DFT (r2SCAN) gives an unsupported Ø 1.49 nm nanowire with [100] axial orientation, made of Al3Hf in I4/mmm, #139 (D0_22, 40-atom repeat unit (Al30Hf10)) (remark: partly reconstructed from the ideal cut; magnetic here, unlike the bulk, perhaps spuriously) an average bond length change upon relaxation from the ideal cut of -1.2 % and a greatest width of the nanowire between atomic centres of 14.3 angstrom.
DFT (r2SCAN) gives a free-standing 1.01 nm diameter [110] nanowire of ScAl in Pm-3m (20 atoms per repeat, as Al10Sc10) (remark: magnetic here, unlike the bulk, perhaps spuriously) an average bond length change upon relaxation from the ideal cut of -1.1 % and a greatest width of the nanowire between atomic centres of 8.5 angstrom.
DFT (r2SCAN) gives an unsupported Ø 0.42 nm nanowire with [100] axial orientation, made of Nb3Al in Pm-3n, #223 (4 atoms per unit cell, composition AlNb3) an average bond length change upon relaxation from the ideal cut of -8.3 % and a greatest width of the nanowire between atomic centres of 2.3 angstrom.
DFT (r2SCAN) predicts that a free-standing 1.17 nm diameter [100] nanowire of OsAl in Pm-3m (24 atoms per repeat, as Al12Os12) (remark: magnetic here, unlike the bulk, perhaps spuriously) has an average bond length change upon relaxation from the ideal cut of -1.1 % and a greatest width of the nanowire between atomic centres of 11.4 angstrom.
DFT (r2SCAN) predicts that an unsupported Ø 1.06 nm nanowire with [100] axial orientation, made of Os2Al3 in I4/mmm, #139 (20 atoms per unit cell, composition Al12Os8) (remark: magnetic here, unlike the bulk, perhaps spuriously) has an average bond length change upon relaxation from the ideal cut of -0.9 % and a greatest width of the nanowire between atomic centres of 9.7 angstrom.